Computed values

NH2/H-terminated AlN(10-10) (one NH2 on each surface Al, one H on each surface N), gain peak (mostly the antisymmetric C-H stretch of CH3 bonded to N; the 2nd highest in wavenumber of 3 such) in the infrared difference spectrum (after less before, reacting groups only, field normal to the surface, 20 cm-1 line width) of the step N-H* + Hf(NMe2)4 → N-Hf(NMe2)3* + HNMe2, A_cell = 0.9 nm² / r2SCAN+rVV10 (remark: noisy force constants; the product may have lower forms) / vibrational frequency in the harmonic approximation: 3015 1/cm